Simulation summary

Task: estimate the PBEsol ΔSCF on r2SCAN+rVV10 geometries result for a surface Zn atom (bonded to 3 O, and to Cl of the adsorbate; 1.3 Å below the adsorbate-free surface's top heavy atom; one of 2 alike) beside reacted AlCl3 (split into AlCl2 (on O and Zn) and Cl (on Zn)) on hydroxylated wurtzite ZnO(0001) surface with 5.6 OH per nm² in bridge sites (coverage 0.92 × 10¹⁴ cm⁻²) (remark: its lab check passed, but had no case like this; the slab has an unscreened polarization field; the slab's own field lowers the top's lines by roughly 0.2 eV against the substrate's; its calibration, in a metal, may not carry over; other products may be lower).
Answer: core-level Zn 2p3/2 binding energy (from the vacuum level of the adsorbate-free surface, calibrated to one measured line) 1024.46 eV